Formula, Symmetry, Functional, Remark, Result
Ni(OH)F, Pmn21, r2SCAN+U, -, net magnetic moment 0.00 μB/atom
Al4Pt4Ni4Ca, I4/mmm, PBE, -, volume 14.9 Å³/atom
Ruddlesden–Popper Ti3La2Na2O10, -, r2SCAN, -, formation energy -3.27 eV/atom
TmOBr, P4/nmm, HSE06, 4f levels left out, computed least direct gap 5.72 eV
Bi7O6S2F5, Cm, r2SCAN+rVV10, -, volume 16.3 Å³/atom
CaLaH5, P3m1, r2SCANh, -, computed band gap 0.93 eV
NaLa2C3O9F, P-6m2, r2SCAN, -, density 4.26 g/cm³; energy above competing phases -6 meV/atom; cohesive energy 6.19 eV/atom
K2Zn2W3O12, R3, r2SCAN, -, net magnetic moment 0.00 μB/atom